a-GeS₂, one Cl2 molecule, solute at rest in its lowest-energy site in one amorphous cell, centred 1.41 Å from the nearest atom of the solute-free host, minimum solute–host separation r(Cl–S) = 2.76 Å / r2SCAN+rVV10 (remark: a learned potential made the glass; for the intact gas, which may also react with the glass) / highest harmonic normal-mode frequency of the gas species with the glass network fixed: 390 cm-1 / 2nd highest harmonic eigenfrequency of the guest with the glass immobilised: 150 cm-1 / 3rd highest harmonic normal-mode frequency of the gas species with the glass network fixed: 140 cm-1 / 4th highest guest harmonic frequency in the frozen-host approximation: 90 cm-1 / 5th highest guest harmonic frequency in the frozen-host approximation: 80 cm-1 / 6th highest guest harmonic frequency in the frozen-host approximation: 40 cm-1
amorphous TiSi2O6, one H2O molecule, at one cell's bottleneck, in a ring of 5 Ti, 7 Si and 12 O atoms, centred 1.82 Å from the nearest atom of the undisturbed glass, closest contact H to O 2.02 Å, at the transition state / r2SCAN+rVV10 (remark: a learned potential made the glass; one of the path's saddles is unconfirmed, so the barrier may be too low; a lower path may be missing) / highest harmonic normal-mode frequency of the gas species with the glass network fixed: 3760 cm-1 / 2nd highest harmonic eigenfrequency of the guest with the glass immobilised: 3660 cm-1 / 3rd highest harmonic normal-mode frequency of the gas species with the glass network fixed: 1570 cm-1 / 4th highest guest harmonic frequency in the frozen-host approximation: 590 cm-1 / 5th highest guest harmonic frequency in the frozen-host approximation: 530 cm-1 / 6th highest guest harmonic frequency in the frozen-host approximation: 420 cm-1
a-Y₂O₃, one H2 molecule, at one cell's bottleneck, in a ring of 3 Y and 3 O atoms, centred 1.81 Å from the nearest atom of the undisturbed glass, closest contact H to Y 2.10 Å, at the transition state / r2SCAN+rVV10 (remark: a learned potential made the glass; for the intact gas, which may also react with the glass) / highest harmonic normal-mode frequency of the gas species with the glass network fixed: 4030 cm-1 / 2nd highest harmonic eigenfrequency of the guest with the glass immobilised: 1290 cm-1 / 3rd highest harmonic normal-mode frequency of the gas species with the glass network fixed: 1060 cm-1 / 4th highest guest harmonic frequency in the frozen-host approximation: 860 cm-1 / 5th highest guest harmonic frequency in the frozen-host approximation: 660 cm-1
amorphous Sc2O3, one Kr atom, at one cell's bottleneck, in a ring of 5 Sc and 5 O atoms, centred 1.16 Å from the nearest atom of the undisturbed glass, closest contact Kr to O 2.52 Å, at the transition state / r2SCAN+rVV10 (remark: a learned potential made the glass; bonds of the glass change; a lower path may be missing) / highest harmonic normal-mode frequency of the gas species with the glass network fixed: 210 cm-1 / 2nd highest harmonic eigenfrequency of the guest with the glass immobilised: 180 cm-1
hydrogenated amorphous silicon carbonitride (a-SiCN:H, 21 at.% H, Si₄₆N₃₂C₂₆H₂₈ cell), one Ar atom, at one cell's bottleneck, in a ring of 10 Si, 6 C and 4 N atoms, centred 1.69 Å from the nearest atom of the undisturbed glass, closest contact Ar to H 2.24 Å, at the transition state / r2SCAN+rVV10 (remark: the glass is a bond-switching model) / highest harmonic normal-mode frequency of the gas species with the glass network fixed: 230 cm-1 / 2nd highest harmonic eigenfrequency of the guest with the glass immobilised: 70 cm-1
a-Al₂O₃, one triplet O2 molecule, at rest in the lowest-energy site of one cell, centered 2.23 Å from the nearest atom of the pristine glass, shortest O–O contact 2.41 Å / r2SCAN+rVV10 (remark: a learned potential made the glass; the search can miss sites where the gas takes an electron or reacts) / highest harmonic normal-mode frequency of the gas species with the glass network fixed: 1580 cm-1 / 2nd highest harmonic eigenfrequency of the guest with the glass immobilised: 260 cm-1 / 3rd highest harmonic normal-mode frequency of the gas species with the glass network fixed: 240 cm-1 / 4th highest guest harmonic frequency in the frozen-host approximation: 180 cm-1 / 5th highest guest harmonic frequency in the frozen-host approximation: 140 cm-1 / 6th highest guest harmonic frequency in the frozen-host approximation: 110 cm-1
amorphous Na2Si2O5, one H2O molecule, at one cell's bottleneck, in a ring of 4 Na, 2 Si and 6 O atoms, centred 1.94 Å from the nearest atom of the undisturbed glass, closest contact H to O 1.48 Å, at the transition state / r2SCAN+rVV10 (remark: a learned potential made the glass; bonds of the glass change; for the intact gas, which may also react with the glass; one of the path's saddles is unconfirmed, so the barrier may be too low; a lower path may be missing) / highest harmonic normal-mode frequency of the gas species with the glass network fixed: 3730 cm-1 / 2nd highest harmonic eigenfrequency of the guest with the glass immobilised: 2620 cm-1 / 3rd highest harmonic normal-mode frequency of the gas species with the glass network fixed: 1690 cm-1 / 4th highest guest harmonic frequency in the frozen-host approximation: 1150 cm-1 / 5th highest guest harmonic frequency in the frozen-host approximation: 720 cm-1 / 6th highest guest harmonic frequency in the frozen-host approximation: 500 cm-1
a-Y₂Si₂O₇, one H2 molecule, at one cell's bottleneck, in a ring of 3 Y and 3 O atoms, centred 1.86 Å from the nearest atom of the undisturbed glass, closest contact H to O 1.86 Å, at the transition state / r2SCAN+rVV10 (remark: a learned potential made the glass; bonds of the glass change; a lower path may be missing) / highest harmonic normal-mode frequency of the gas species with the glass network fixed: 4180 cm-1 / 2nd highest harmonic eigenfrequency of the guest with the glass immobilised: 1140 cm-1 / 3rd highest harmonic normal-mode frequency of the gas species with the glass network fixed: 970 cm-1 / 4th highest guest harmonic frequency in the frozen-host approximation: 790 cm-1 / 5th highest guest harmonic frequency in the frozen-host approximation: 740 cm-1
amorphous Zr2Al2O7, one Kr atom, at one cell's lowest site, centred 2.4 Å from the nearest atom of the undisturbed glass, closest contact Kr to O 2.73 Å, at rest / r2SCAN+rVV10 (remark: a learned potential made the glass; bonds of the glass change) / highest harmonic normal-mode frequency of the gas species with the glass network fixed: 180 cm-1 / 2nd highest harmonic eigenfrequency of the guest with the glass immobilised: 140 cm-1 / 3rd highest harmonic normal-mode frequency of the gas species with the glass network fixed: 120 cm-1
amorphous GeO2, one H2O molecule, at one cell's lowest site, centred 2.35 Å from the nearest atom of the undisturbed glass, closest contact H to O 1.74 Å, at rest / r2SCAN+rVV10 (remark: a learned potential made the glass) / highest harmonic normal-mode frequency of the gas species with the glass network fixed: 3370 cm-1 / 2nd highest harmonic eigenfrequency of the guest with the glass immobilised: 3320 cm-1 / 3rd highest harmonic normal-mode frequency of the gas species with the glass network fixed: 1630 cm-1 / 4th highest guest harmonic frequency in the frozen-host approximation: 970 cm-1 / 5th highest guest harmonic frequency in the frozen-host approximation: 840 cm-1 / 6th highest guest harmonic frequency in the frozen-host approximation: 530 cm-1
amorphous ZrO2, one triplet O2 molecule, at one cell's lowest site, centred 2.09 Å from the nearest atom of the undisturbed glass, closest contact O to O 2.39 Å, at rest / r2SCAN+rVV10 (remark: a learned potential made the glass; bonds of the glass change; the search can miss sites where the gas takes an electron or reacts) / highest harmonic normal-mode frequency of the gas species with the glass network fixed: 1530 cm-1 / 2nd highest harmonic eigenfrequency of the guest with the glass immobilised: 260 cm-1 / 3rd highest harmonic normal-mode frequency of the gas species with the glass network fixed: 210 cm-1 / 4th highest guest harmonic frequency in the frozen-host approximation: 200 cm-1 / 5th highest guest harmonic frequency in the frozen-host approximation: 170 cm-1 / 6th highest guest harmonic frequency in the frozen-host approximation: 120 cm-1
a-In₂O₃, one H2O molecule, solute at rest in its lowest-energy site in one amorphous cell, centred 2.22 Å from the nearest atom of the solute-free host, minimum solute–host separation r(H–O) = 1.37 Å / r2SCAN+rVV10 (remark: a learned potential made the glass; for the intact gas, which may also react with the glass) / 7th highest guest harmonic frequency in the frozen-host approximation: 430 cm-1 / 8th highest guest harmonic frequency in the frozen-host approximation: 310 cm-1 / 9th highest guest harmonic frequency in the frozen-host approximation: 200 cm-1
amorphous MgAl2O4, one N2 molecule, at one cell's lowest site, centred 1.59 Å from the nearest atom of the undisturbed glass, closest contact N to Mg 2.27 Å, at rest / r2SCAN+rVV10 (remark: a learned potential made the glass; bonds of the glass change) / highest harmonic normal-mode frequency of the gas species with the glass network fixed: 2420 cm-1 / 2nd highest harmonic eigenfrequency of the guest with the glass immobilised: 330 cm-1 / 3rd highest harmonic normal-mode frequency of the gas species with the glass network fixed: 250 cm-1 / 4th highest guest harmonic frequency in the frozen-host approximation: 220 cm-1 / 5th highest guest harmonic frequency in the frozen-host approximation: 220 cm-1 / 6th highest guest harmonic frequency in the frozen-host approximation: 160 cm-1
Si₄₄O₆₆ model of amorphous SiOₓ with x = 1.5, one NH3 molecule, solute at rest in its lowest-energy site in one amorphous cell, centred 2.2 Å from the nearest atom of the solute-free host, minimum solute–host separation r(N–Si) = 1.96 Å / r2SCAN+rVV10 (remark: the glass is a bond-switching model) / 7th highest guest harmonic frequency in the frozen-host approximation: 850 cm-1 / 8th highest guest harmonic frequency in the frozen-host approximation: 780 cm-1 / 9th highest guest harmonic frequency in the frozen-host approximation: 450 cm-1 / 10th highest guest harmonic frequency in the frozen-host approximation: 280 cm-1 / 11th highest guest harmonic frequency in the frozen-host approximation: 250 cm-1 / 12th highest guest harmonic frequency in the frozen-host approximation: 220 cm-1
amorphous Al3O3N, one Kr atom, at one cell's lowest site, centred 1.05 Å from the nearest atom of the undisturbed glass, closest contact Kr to Al 2.58 Å, at rest / r2SCAN+rVV10 (remark: a learned potential made the glass; bonds of the glass change) / highest harmonic normal-mode frequency of the gas species with the glass network fixed: 170 cm-1 / 2nd highest harmonic eigenfrequency of the guest with the glass immobilised: 130 cm-1 / 3rd highest harmonic normal-mode frequency of the gas species with the glass network fixed: 90 cm-1
amorphous As2Se3, one CO2 molecule, at one cell's lowest site, centred 2.54 Å from the nearest atom of the undisturbed glass, closest contact O to As 2.93 Å, at rest / r2SCAN+rVV10 (remark: a learned potential made the glass) / highest harmonic normal-mode frequency of the gas species with the glass network fixed: 2390 cm-1 / 2nd highest harmonic eigenfrequency of the guest with the glass immobilised: 1350 cm-1 / 3rd highest harmonic normal-mode frequency of the gas species with the glass network fixed: 600 cm-1 / 4th highest guest harmonic frequency in the frozen-host approximation: 580 cm-1 / 5th highest guest harmonic frequency in the frozen-host approximation: 150 cm-1 / 6th highest guest harmonic frequency in the frozen-host approximation: 130 cm-1